Relaxed structures from a DFT study of interstitial H near the interface of ZrO2/SiO2 on Si(001)

They can include metastable forms and reference structures, such as a clean host or a free molecule. Learned potentials proposed many of the starting structures, and made any amorphous part.

A periodic cell (H5O130Si122Zr33, charge -1), relaxed in r2SCAN:
290
Lattice="10.8885 0 0 0 10.8885 0 1.0815 -0.3679 38.1182" pbc="T T T"
O 2.869 2.734 0.181
O 8.329 8.119 0.241
Si 4.047 3.861 0.299
Si 9.471 9.277 0.287
Si 1.602 1.739 0.433
Si 2.011 7.049 0.391
Si 4.116 9.389 0.443
Si 7.207 6.978 0.518
Si 7.522 1.803 0.582
Si 9.195 3.583 0.628
Si 2.837 0.055 1.634
Si 0.254 8.151 1.562
Si 8.493 0.027 1.737
Si 5.687 2.786 1.672
Si 3.04 5.465 1.738
Si 8.317 5.387 1.818
Si 5.644 8.199 1.772
Si 0.113 2.765 1.878
Si 4.285 1.38 2.996
Si 9.797 6.796 3.018
Si 1.543 9.531 3.021
Si 1.575 4.159 3.092
Si 7.047 9.577 3.073
Si 9.795 1.296 3.219
Si 6.939 4.104 3.183
Si 4.352 6.803 3.152
Si 5.641 0.028 4.41
Si 2.942 2.738 4.4
Si 2.924 8.189 4.412
Si 8.417 8.166 4.394
Si 8.361 2.706 4.467
Si 0.227 5.489 4.463
Si 0.269 10.835 4.517
Si 5.656 5.466 4.559
Si 1.62 1.369 5.814
Si 6.995 1.36 5.811
Si 4.264 4.078 5.83
Si 9.748 4.089 5.802
Si 1.581 6.843 5.809
Si 7.071 6.834 5.831
Si 4.298 9.54 5.79
Si 9.749 9.495 5.823
Si 8.375 -0.008 7.144
Si 2.964 0.013 7.188
Si 0.227 2.724 7.161
Si 5.65 2.726 7.169
Si 8.406 5.445 7.192
Si 2.923 5.468 7.165
Si 0.219 8.155 7.193
Si 5.675 8.186 7.167
Si 9.731 1.355 8.509
Si 1.576 4.109 8.523
Si 7.013 4.077 8.53
Si 4.309 6.803 8.526
Si 1.585 9.522 8.532
Si 7.043 9.539 8.537
Si 4.329 1.371 8.555
Si 9.759 6.8 8.569
Si 5.709 0.015 9.903
Si 11.07 -0.028 9.865
Si 8.36 2.7 9.888
Si 2.97 2.777 9.869
Si 5.663 5.438 9.899
Si 11.11 5.433 9.92
Si 2.966 8.173 9.893
Si 8.381 8.166 9.913
Si 1.578 1.373 11.108
Si 9.696 4.075 11.236
Si 4.373 9.525 11.238
Si 7.039 1.349 11.326
Si 4.333 4.092 11.312
Si 1.6 6.809 11.254
Si 7.008 6.802 11.265
Si 9.719 9.525 11.303
Si 2.987 0.081 12.437
Si 11.075 2.645 12.47
Si 8.353 5.445 12.628
Si 2.979 5.5 12.643
Si 11.123 8.16 12.615
Si 8.341 -0.052 12.735
Si 5.691 2.717 12.706
Si 5.699 8.166 12.675
Si 1.541 4.029 13.753
Si 1.69 9.594 13.77
Si 4.29 1.301 13.983
Si 9.803 1.308 13.963
Si 9.752 6.803 13.98
Si 7.029 4.099 14.089
Si 4.276 6.891 14.089
Si 7.019 9.468 14.204
Si 2.63 2.509 15.119
Si 10.955 5.169 15.127
Si 0.575 0.16 15.195
Si 8.749 2.939 15.244
Si 3.292 8.742 15.245
Si 5.103 10.38 15.286
Si 5.863 5.742 15.38
Si 8.263 7.832 15.515
O 1.577 1.371 15.645
O 9.859 4.067 15.712
O 7.075 6.754 15.796
H 0.854 5.794 16.21
O 3.038 3.346 16.446
O 8.223 2.145 16.566
O 11.209 10.2 16.574
H 5.374 -0.08 16.687
O 2.484 8.584 16.688
O 5.14 5.404 16.796
O 8.93 8.075 16.996
Si 1.299 9.319 17.553
O 6.467 3.482 17.872
Si 2.585 3.377 18.008
Si 7.87 2.684 18.061
O 1.065 3.978 18.136
O 10.039 5.897 18.055
Si 5.34 4.6 18.186
Si 9.797 7.488 18.258
O 11.243 8.219 18.257
O 9.211 3.477 18.544
O 2.662 1.88 18.575
O 3.84 4.184 18.68
Si 10.498 4.483 18.735
O 2.023 10.23 18.663
O 7.457 1.473 19.016
O 6.021 5.47 19.361
Si 2.042 0.728 19.516
O 9.021 7.753 19.671
O 11.391 1.181 19.788
O 6.575 10.032 19.957
O 9.109 0.04 20.346
Si 7.528 0.441 20.253
O 10.741 4.721 20.3
O 2.885 0.562 20.869
Si 6.404 5.148 20.913
Si 10.305 0.948 20.952
O 7.847 4.545 21.273
Si 9.186 7.997 21.278
Zr 5.939 8.8 21.37
O 5.266 4.13 21.51
O 9.719 2.301 21.627
O 6.324 6.642 21.564
O 7.124 1.075 21.673
O 3.235 5.746 21.749
O 10.344 8.974 21.66
O 4.107 8.21 21.938
Zr 9.823 4.395 21.984
O 9.309 6.592 22.111
O 7.829 8.582 22.061
O 2.8 3.141 22.179
O 1.537 7.726 22.209
O 11.081 0.344 22.267
Si 3.866 4.343 22.267
Si 2.982 7.17 22.461
O 5.306 10.311 22.637
Zr 3.162 1.014 22.804
H 11.175 3.166 22.956
O 11.383 5.233 23.209
Zr 0.69 9.269 23.186
Zr 7.58 6.604 23.361
O 2.6 9.949 23.373
Zr 6.588 0.852 23.582
O 4.899 1.97 23.628
Zr 10.442 1.597 23.849
O 1.718 1.692 23.935
O 3.83 4.548 23.92
O 6.477 4.992 23.943
O 8.424 2.036 24.038
O 8.903 4.87 24.026
Zr 1.707 3.83 24.145
O 3.312 7.188 24.13
O 5.86 7.6 24.098
Zr 4.435 9.201 24.238
O 10.661 -0.222 24.776
Zr 10.416 6.121 24.825
O 8.682 7.485 24.849
O 11.466 7.912 24.784
O 6.3 10.138 24.926
Zr 7.542 3.618 25.142
Zr 5.003 5.919 25.072
O 3.801 0.29 25.192
O 10.963 3.102 25.302
O 6.588 1.69 25.603
O 1.325 5.499 25.633
Zr 4.493 2.26 25.756
O 2.685 3.085 25.961
O 5.592 4.017 26.073
Zr 2.129 7.32 26.136
O 3.729 8.758 26.154
O 6.67 6.309 26.448
O 3.755 6.029 26.64
O 8.616 9.816 26.611
O 9.727 6.057 26.731
Zr 6.823 -0.175 26.822
Zr 10.547 10.487 26.832
Zr 8.275 7.628 26.869
O 1.503 0.835 26.996
O 1.29 9.17 27.003
Zr 3.058 10.494 27.027
O 7.995 3.775 27.058
O 9.947 1.516 27.155
Zr 0.939 2.794 27.19
O 4.702 0.979 27.465
O 6.477 8.891 27.684
Zr 6.488 4.95 28.02
O 1.872 6.9 28.203
O 9.956 7.991 28.153
O 7.277 1.165 28.304
O 10.397 3.977 28.329
O 2.247 3.786 28.45
Zr 8.914 2.524 28.551
O 4.891 3.732 28.641
Zr 3.349 5.502 28.643
O 7.992 6.227 28.705
Zr 9.937 5.924 28.882
O 5.188 6.448 29.001
O 2.819 9.691 29.011
O 10.619 10.388 29.001
Zr 11.709 8.569 29.112
Zr 5.594 1.906 29.328
O 0.848 1.923 29.549
Zr 5.779 8.376 29.532
O 7.293 3.483 29.567
O 5.4 10.536 29.823
O 3.707 1.534 30.043
O 11.029 7.013 30.289
Zr 2.323 2.991 30.356
O 9.213 1.873 30.472
O 2.836 5.148 30.541
O 7.389 8.259 30.559
Zr 10.869 0.512 30.746
Zr 3.583 10.388 30.684
O 9.54 4.663 30.942
O 0.96 9.415 31.045
O 4.445 8.521 31.102
O 5.842 2.504 31.429
Zr 7.906 3.26 31.572
O 1.94 0.912 31.798
O 1.049 3.708 31.882
Si 7.694 8.45 32.131
O 3.519 3.422 32.242
Si 10.571 4.531 32.164
O 7.066 4.969 32.269
Zr 11.157 7.929 32.31
O 9.157 7.905 32.419
O 9.864 0.083 32.474
O 2.41 7.251 32.451
O 7.423 9.992 32.524
Zr 2.513 5.212 32.645
Si 4.829 2.622 32.696
O 11.214 5.863 32.806
O 7.814 1.742 32.862
O 3.176 9.875 32.913
O 6.508 7.619 32.962
Si 8.398 0.268 33.123
O 4.245 1.155 33.105
Si 2.729 0.518 33.178
O 4.733 5.969 33.18
Zr 4.07 8.004 33.162
O 9.773 3.632 33.299
Si 6.378 5.97 33.294
O 5.438 3.332 34.043
O 11.2 8.743 34.147
O 1.911 0.819 34.51
O 2.405 5.228 34.626
O 7.194 5.857 34.711
O 8.268 0.083 34.753
Si 9.988 3.469 34.941
O 3.402 7.641 35.039
O 11.51 2.915 35.309
O 8.8 2.532 35.486
O 9.639 4.935 35.523
O 9.252 7.491 35.464
Si 1.956 1.98 35.643
O 3.488 2.562 35.551
Si 5.116 2.814 35.563
Si 2.428 6.477 35.645
Si 10.751 8.159 35.568
O 6.205 1.591 35.73
Si 8.484 6.08 35.677
Si 7.818 1.263 35.756
O 11.814 7.008 35.97
O 5.444 3.815 36.82
O 10.797 9.246 36.817
O 1.871 1.276 37.109
O 2.865 5.892 37.109
O 7.853 6.017 37.181
O 8.156 0.789 37.262
H 10.776 3.648 37.428
H 5.851 9.591 37.353
O 4.117 7.883 38.09

A periodic cell (H5O130Si122Zr33, net moment 1 μB), relaxed in r2SCAN:
290
Lattice="10.8885 0 0 0 10.8885 0 1.0815 -0.3679 38.1182" pbc="T T T"
O 2.866 2.725 0.158
O 8.328 8.105 0.221
Si 4.044 3.853 0.297
Si 9.467 9.265 0.292
Si 1.604 1.728 0.432
Si 2.01 7.038 0.399
Si 4.111 9.375 0.428
Si 7.207 6.965 0.518
Si 7.521 1.793 0.586
Si 9.195 3.573 0.62
Si 2.839 0.045 1.624
Si 0.253 8.144 1.563
Si 8.494 0.018 1.736
Si 5.686 2.78 1.667
Si 3.043 5.457 1.738
Si 8.321 5.378 1.812
Si 5.642 8.192 1.761
Si 0.115 2.76 1.87
Si 4.285 1.373 2.987
Si 9.797 6.789 3.014
Si 1.544 9.527 3.015
Si 1.575 4.152 3.087
Si 4.355 6.799 3.146
Si 7.045 9.569 3.065
Si 9.798 1.292 3.212
Si 6.94 4.099 3.175
Si 5.642 0.025 4.399
Si 2.943 2.733 4.391
Si 2.926 8.186 4.403
Si 8.417 8.162 4.384
Si 8.363 2.703 4.458
Si 0.229 5.486 4.457
Si 0.273 10.833 4.51
Si 5.66 5.464 4.551
Si 1.623 1.369 5.805
Si 6.995 1.359 5.799
Si 4.266 4.077 5.817
Si 9.749 4.088 5.792
Si 1.583 6.842 5.799
Si 7.073 6.833 5.821
Si 4.3 9.54 5.78
Si 9.75 9.494 5.811
Si 8.378 -0.007 7.129
Si 0.231 2.726 7.149
Si 2.968 0.015 7.177
Si 5.652 2.728 7.156
Si 8.409 5.447 7.18
Si 2.926 5.469 7.151
Si 0.221 8.156 7.18
Si 5.679 8.189 7.154
Si 4.33 1.378 8.543
Si 9.734 1.356 8.492
Si 1.578 4.113 8.51
Si 7.017 4.079 8.515
Si 4.312 6.807 8.508
Si 1.588 9.526 8.516
Si 7.045 9.544 8.522
Si 9.761 6.804 8.555
Si 11.076 -0.022 9.847
Si 5.713 0.025 9.886
Si 8.366 2.702 9.869
Si 2.97 2.784 9.858
Si 5.667 5.443 9.878
Si 11.114 5.439 9.904
Si 2.97 8.179 9.874
Si 8.387 8.175 9.896
Si 1.577 1.38 11.097
Si 9.703 4.076 11.216
Si 1.604 6.817 11.234
Si 7.01 6.81 11.24
Si 4.373 9.537 11.215
Si 7.045 1.358 11.308
Si 4.337 4.104 11.292
Si 9.727 9.536 11.284
Si 2.99 0.092 12.422
Si 11.076 2.652 12.464
Si 8.356 5.45 12.595
Si 2.983 5.512 12.624
Si 5.702 8.18 12.643
Si 11.133 8.173 12.595
Si 8.354 -0.038 12.714
Si 5.697 2.73 12.682
Si 1.555 4.034 13.737
Si 1.691 9.612 13.761
Si 9.76 6.801 13.94
Si 4.3 1.318 13.961
Si 9.793 1.327 13.965
Si 7.029 4.118 14.062
Si 4.274 6.92 14.058
Si 7.029 9.479 14.165
Si 2.645 2.521 15.111
Si 10.965 5.176 15.096
Si 0.579 0.188 15.178
Si 8.74 2.971 15.24
Si 3.319 8.786 15.223
Si 5.858 5.768 15.334
Si 5.131 10.404 15.253
Si 8.262 7.83 15.452
O 1.588 1.389 15.645
O 9.872 4.079 15.702
O 7.073 6.765 15.784
H 0.883 5.801 16.168
O 3.065 3.341 16.452
O 8.187 2.232 16.589
O 11.215 10.235 16.57
H 5.399 -0.065 16.659
O 5.1 5.432 16.739
O 2.552 8.687 16.702
O 8.964 8.066 16.929
Si 1.318 9.363 17.529
Si 2.654 3.379 18.016
O 6.605 3.739 17.965
O 10.106 5.866 17.97
Si 7.913 2.796 18.086
Si 9.857 7.456 18.139
O 1.15 3.996 18.21
Si 5.355 4.74 18.171
O 11.297 8.197 18.184
O 2.724 1.88 18.594
O 9.329 3.444 18.573
O 3.906 4.189 18.686
Si 10.568 4.502 18.74
O 1.937 10.26 18.723
O 7.42 1.63 19.061
O 5.883 5.754 19.321
Si 2.083 0.76 19.55
O 9.126 7.686 19.602
O 6.709 10.135 19.923
O 0.613 1.317 19.966
Si 7.563 0.588 20.274
O 10.71 4.825 20.313
O 9.162 0.3 20.39
Si 6.435 5.409 20.81
O 2.96 0.531 20.878
O 7.84 4.643 20.957
Si 9.885 7.557 21.046
Si 10.386 1.061 21.083
H 1.04 7.286 21.379
Zr 5.949 9.029 21.361
O 5.375 4.39 21.528
O 6.487 6.911 21.481
O 7.075 1.138 21.706
O 3.188 5.776 21.706
O 9.992 2.428 21.916
Zr 9.617 4.452 21.918
O 10.11 8.896 21.876
O 3.001 3.128 22.133
O 1.587 7.777 22.063
O 4.163 8.248 22.057
Si 3.943 4.415 22.224
O 9.202 6.575 22.189
O 10.961 0.283 22.383
Si 3.051 7.178 22.47
O 7.308 9.104 22.696
O 5.003 10.526 22.661
Zr 3.238 1.027 22.78
O 11.362 4.877 23.159
Zr 11.419 9.332 23.336
Zr 7.455 7.12 23.42
O 2.434 9.951 23.385
Zr 6.587 0.745 23.619
O 1.601 1.848 23.705
O 4.959 2.001 23.738
O 3.89 4.637 23.87
Zr 10.409 1.585 24.02
O 9.021 4.54 24.038
O 6.651 5.265 23.96
O 8.389 1.894 24.067
O 3.193 7.197 24.111
Zr 1.874 3.833 24.187
Zr 4.305 9.247 24.239
O 5.715 7.665 24.342
O 11.413 7.777 24.709
Zr 10.361 5.923 24.841
O 10.623 10.633 24.843
O 8.722 7.399 24.937
O 6.097 10.135 25.015
Zr 7.514 3.591 25.095
Zr 5.043 5.904 25.126
O 3.632 0.331 25.179
O 11.028 3.079 25.319
O 1.336 5.432 25.583
O 6.614 1.622 25.672
Zr 4.554 2.173 25.834
O 2.733 3.026 25.957
O 5.6 4.005 25.983
Zr 2.062 7.281 26.132
O 3.61 8.75 26.138
O 6.666 6.275 26.547
O 3.713 6.028 26.638
O 8.571 9.739 26.61
O 9.78 5.979 26.754
Zr 6.761 -0.244 26.88
O 1.44 0.79 27.02
O 7.988 3.718 27.019
Zr 8.273 7.559 26.961
O 1.203 9.111 27.004
Zr 10.462 10.428 26.951
Zr 2.992 10.458 27.041
O 9.906 1.482 27.121
Zr 0.942 2.748 27.221
O 4.721 0.81 27.471
O 6.474 8.804 27.734
Zr 6.506 4.873 28.04
O 1.823 6.832 28.2
O 9.932 7.938 28.205
O 10.401 3.908 28.342
O 7.277 1.087 28.35
O 2.265 3.726 28.445
O 4.914 3.592 28.537
Zr 8.892 2.473 28.552
Zr 3.333 5.458 28.634
O 8.027 6.138 28.738
Zr 9.97 5.849 28.933
O 5.184 6.343 29.025
O 2.775 9.641 29.01
O 10.575 10.344 29.04
Zr 11.702 8.513 29.146
Zr 5.6 1.828 29.37
O 0.855 1.87 29.55
O 7.297 3.437 29.571
Zr 5.757 8.291 29.57
O 5.387 10.468 29.854
O 3.699 1.477 30.033
O 11.057 6.957 30.314
Zr 2.322 2.942 30.374
O 9.224 1.847 30.473
O 2.836 5.091 30.529
O 7.378 8.189 30.572
Zr 3.561 10.329 30.694
Zr 10.867 0.485 30.789
O 9.555 4.636 30.934
O 4.399 8.452 31.095
O 0.948 9.379 31.06
O 5.836 2.477 31.426
Zr 7.913 3.229 31.591
O 1.941 0.878 31.804
O 1.046 3.666 31.887
Si 7.695 8.403 32.142
O 3.517 3.379 32.24
Si 10.573 4.495 32.172
O 7.064 4.939 32.26
Zr 11.164 7.89 32.349
O 9.162 7.861 32.417
O 9.86 0.069 32.499
O 2.406 7.208 32.467
O 7.432 9.95 32.512
Si 4.829 2.587 32.705
Zr 2.517 5.172 32.664
O 7.794 1.7 32.849
O 11.214 5.82 32.822
O 3.176 9.838 32.906
O 6.501 7.584 32.971
Si 8.383 0.232 33.136
O 4.251 1.113 33.097
Si 2.735 0.483 33.188
O 4.728 5.93 33.179
Zr 4.067 7.963 33.19
O 9.751 3.594 33.283
Si 6.375 5.931 33.3
O 5.439 3.303 34.04
O 11.195 8.724 34.156
O 1.913 0.782 34.512
O 2.406 5.195 34.631
O 7.192 5.818 34.709
O 8.236 0.049 34.758
Si 9.975 3.433 34.938
O 3.393 7.604 35.042
O 11.501 2.88 35.282
O 9.246 7.463 35.45
O 3.479 2.543 35.528
O 8.783 2.498 35.465
O 9.634 4.905 35.504
Si 1.95 1.954 35.642
Si 5.107 2.794 35.57
Si 10.74 8.136 35.581
O 6.189 1.565 35.731
Si 8.482 6.051 35.68
Si 2.415 6.441 35.661
Si 7.8 1.234 35.767
O 11.801 6.973 35.955
O 5.437 3.806 36.81
O 10.798 9.226 36.814
O 1.868 1.26 37.106
O 2.853 5.868 37.119
O 7.855 5.992 37.179
O 8.151 0.77 37.266
H 5.841 9.574 37.334
H 10.767 3.63 37.413
O 4.112 7.868 38.072

A periodic cell (H5O130Si122Zr33, charge -1), relaxed in r2SCAN:
290
Lattice="10.8885 0 0 0 10.8885 0 1.0815 -0.3679 38.1182" pbc="T T T"
O 2.855 2.723 0.184
O 8.314 8.108 0.239
Si 4.034 3.85 0.306
Si 9.457 9.264 0.289
Si 1.59 1.727 0.442
Si 1.998 7.036 0.396
Si 4.1 9.377 0.441
Si 7.194 6.965 0.521
Si 7.51 1.791 0.586
Si 9.183 3.572 0.629
Si 2.824 0.043 1.636
Si 0.24 8.14 1.565
Si 8.482 0.016 1.74
Si 5.675 2.775 1.674
Si 3.028 5.456 1.743
Si 8.305 5.377 1.82
Si 5.629 8.189 1.77
Si 0.1 2.757 1.881
Si 4.272 1.37 2.997
Si 9.783 6.787 3.02
Si 1.529 9.522 3.022
Si 1.561 4.151 3.094
Si 7.032 9.567 3.071
Si 9.782 1.288 3.22
Si 6.926 4.095 3.184
Si 4.339 6.796 3.154
Si 5.627 0.02 4.409
Si 2.928 2.73 4.399
Si 2.91 8.181 4.412
Si 8.402 8.159 4.392
Si 8.348 2.698 4.468
Si 0.213 5.482 4.464
Si 0.256 10.828 4.518
Si 5.643 5.459 4.559
Si 1.606 1.363 5.813
Si 6.98 1.353 5.809
Si 4.249 4.072 5.827
Si 9.733 4.083 5.801
Si 1.566 6.836 5.809
Si 7.057 6.828 5.829
Si 4.284 9.534 5.79
Si 9.733 9.489 5.821
Si 8.36 -0.015 7.142
Si 2.95 0.009 7.186
Si 0.214 2.718 7.159
Si 5.635 2.721 7.165
Si 8.392 5.44 7.189
Si 2.908 5.462 7.162
Si 11.091 8.149 7.19
Si 5.661 8.181 7.165
Si 9.715 1.351 8.504
Si 1.56 4.104 8.522
Si 6.997 4.073 8.525
Si 4.294 6.798 8.521
Si 1.568 9.518 8.525
Si 7.027 9.534 8.536
Si 4.314 1.37 8.551
Si 9.743 6.796 8.566
Si 5.692 0.015 9.898
Si 11.055 -0.033 9.857
Si 8.344 2.697 9.88
Si 2.957 2.775 9.867
Si 5.648 5.435 9.893
Si 11.094 5.431 9.916
Si 2.949 8.17 9.884
Si 8.365 8.16 9.912
Si 1.563 1.368 11.1
Si 9.677 4.074 11.229
Si 1.585 6.809 11.246
Si 4.353 9.525 11.227
Si 7.023 1.351 11.319
Si 4.32 4.094 11.309
Si 6.989 6.798 11.264
Si 9.705 9.522 11.296
Si 2.968 0.076 12.433
Si 11.06 2.644 12.456
Si 8.331 5.437 12.627
Si 2.967 5.507 12.637
Si 11.111 8.159 12.61
Si 8.325 -0.053 12.721
Si 5.68 2.719 12.702
Si 5.676 8.171 12.664
Si 1.527 4.03 13.732
Si 1.673 9.593 13.774
Si 9.787 1.307 13.945
Si 4.277 1.3 13.969
Si 9.733 6.803 13.966
Si 7.008 4.096 14.101
Si 4.254 6.909 14.086
Si 6.997 9.473 14.185
Si 2.617 2.511 15.097
Si 10.941 5.168 15.104
Si 0.554 0.168 15.186
Si 8.741 2.927 15.241
Si 3.279 8.764 15.26
Si 5.094 10.391 15.282
Si 5.841 5.761 15.371
Si 8.242 7.844 15.49
O 1.559 1.381 15.625
O 9.854 4.059 15.695
O 7.069 6.753 15.782
H 0.859 5.793 16.173
O 3.031 3.336 16.428
O 8.251 2.115 16.572
O 11.187 10.234 16.579
H 5.376 -0.061 16.678
O 2.477 8.649 16.71
O 5.088 5.459 16.779
O 8.916 8.119 16.961
Si 1.276 9.361 17.567
O 6.447 3.51 17.697
Si 7.844 2.738 18.022
Si 2.568 3.387 17.985
O 10.037 5.935 17.971
O 1.051 4 18.098
Si 5.322 4.601 18.13
Si 9.779 7.516 18.215
O 11.221 8.248 18.249
O 9.185 3.541 18.494
O 2.623 1.9 18.582
O 3.831 4.181 18.651
Si 10.482 4.528 18.666
O 1.942 10.275 18.712
O 7.412 1.649 19.098
O 6.045 5.372 19.337
H 5.293 8.014 19.447
Si 2.024 0.77 19.558
O 8.996 7.74 19.629
O 11.41 1.271 19.931
O 6.593 10.255 20.104
O 10.698 4.778 20.234
Si 7.491 0.669 20.379
O 9.08 0.326 20.523
O 2.887 0.592 20.897
Si 6.364 5.105 20.895
Si 10.371 1.054 21.131
Zr 5.852 8.693 21.066
O 7.819 4.494 21.211
Si 9.143 8.01 21.235
O 5.252 4.083 21.518
O 6.279 6.577 21.571
O 10.317 8.975 21.609
O 7.064 1.349 21.77
O 3.298 5.792 21.752
Zr 9.729 4.496 21.893
O 10.047 2.442 21.964
O 7.747 8.532 21.951
O 9.31 6.614 22.107
O 4.142 8.3 22.117
O 2.814 3.165 22.23
O 1.544 7.699 22.22
Si 3.876 4.368 22.285
O 11.017 0.29 22.407
Si 3.006 7.192 22.497
O 5.034 10.593 22.697
Zr 3.201 1 22.822
O 11.305 4.848 23.224
Zr 11.526 9.226 23.191
Zr 7.535 6.667 23.361
O 2.491 9.989 23.438
Zr 6.476 0.912 23.615
O 4.848 2.108 23.767
O 1.602 1.801 23.863
O 3.825 4.615 23.936
O 6.452 5.029 23.938
O 8.848 4.888 24.003
Zr 10.42 1.544 24.053
O 8.406 2.032 24.126
Zr 1.841 3.811 24.24
O 3.297 7.185 24.161
O 5.868 7.611 24.182
Zr 4.442 9.23 24.177
Zr 10.404 6.024 24.835
O 11.433 7.832 24.77
O 10.598 10.602 24.846
O 8.694 7.461 24.864
O 6.281 10.132 24.899
Zr 7.521 3.637 25.134
Zr 5.012 5.949 25.103
O 3.747 0.348 25.22
O 10.956 3.114 25.353
O 1.352 5.478 25.596
O 6.562 1.67 25.671
Zr 4.518 2.246 25.886
O 2.683 3.053 26.03
O 5.592 4.04 26.079
Zr 2.12 7.319 26.119
O 3.699 8.768 26.115
O 6.679 6.283 26.482
O 8.571 9.765 26.638
O 3.741 6.031 26.663
O 9.735 5.996 26.718
Zr 6.773 -0.216 26.82
Zr 8.268 7.591 26.872
Zr 10.495 10.411 26.906
O 1.452 0.792 27.006
O 1.266 9.127 27.009
Zr 3.027 10.464 27.012
O 7.981 3.739 27.063
O 9.91 1.463 27.152
Zr 0.911 2.744 27.242
O 4.712 0.866 27.514
O 6.429 8.849 27.693
Zr 6.475 4.899 28.03
O 9.963 7.959 28.136
O 1.848 6.857 28.205
O 7.266 1.095 28.331
O 10.371 3.925 28.351
Zr 8.872 2.473 28.549
O 2.217 3.764 28.478
O 4.88 3.625 28.585
Zr 3.326 5.474 28.642
O 8.003 6.177 28.712
Zr 9.937 5.881 28.886
O 5.183 6.38 29.021
O 2.809 9.643 29.007
O 10.598 10.342 29.041
Zr 0.827 8.523 29.128
Zr 5.589 1.83 29.365
Zr 5.753 8.33 29.541
O 0.853 1.878 29.553
O 7.27 3.438 29.579
O 5.387 10.494 29.879
O 3.689 1.489 30.06
O 11.018 6.981 30.297
Zr 2.321 2.958 30.376
O 9.213 1.848 30.476
O 2.853 5.112 30.554
O 7.37 8.223 30.559
Zr 3.55 10.339 30.694
Zr 10.862 0.487 30.77
O 9.527 4.641 30.947
O 4.408 8.466 31.101
O 0.974 9.382 31.057
O 5.826 2.476 31.446
Zr 7.898 3.232 31.58
O 1.927 0.884 31.82
O 1.035 3.684 31.881
Si 7.682 8.419 32.129
Si 10.558 4.507 32.169
O 3.501 3.385 32.263
O 7.056 4.939 32.273
Zr 11.149 7.902 32.322
O 9.148 7.878 32.415
O 9.853 0.053 32.489
O 2.394 7.22 32.466
O 7.414 9.961 32.524
Si 4.817 2.593 32.715
Zr 2.501 5.183 32.656
O 11.201 5.835 32.816
O 7.804 1.711 32.862
O 3.172 9.845 32.922
O 6.496 7.59 32.962
Si 8.383 0.237 33.131
O 4.238 1.127 33.131
Si 2.724 0.488 33.196
O 4.722 5.938 33.188
Zr 4.061 7.972 33.17
O 9.76 3.603 33.3
Si 6.367 5.941 33.299
O 5.429 3.311 34.054
O 11.187 8.722 34.151
O 1.903 0.786 34.526
O 2.394 5.201 34.635
O 7.184 5.832 34.714
O 8.244 0.056 34.76
Si 9.974 3.442 34.944
O 3.392 7.614 35.044
O 11.496 2.888 35.308
O 8.784 2.506 35.484
O 9.627 4.91 35.523
O 9.242 7.467 35.463
O 3.474 2.543 35.557
Si 5.101 2.795 35.575
Si 10.739 8.138 35.574
O 6.189 1.57 35.742
Si 1.943 1.956 35.651
Si 8.473 6.057 35.681
Si 2.415 6.452 35.653
Si 7.801 1.239 35.764
O 11.802 6.985 35.971
O 5.43 3.802 36.825
O 10.785 9.228 36.817
O 1.857 1.259 37.119
O 2.85 5.872 37.117
O 7.843 5.997 37.184
O 8.145 0.769 37.267
H 5.833 9.579 37.35
H 10.762 3.636 37.428
O 4.101 7.871 38.088
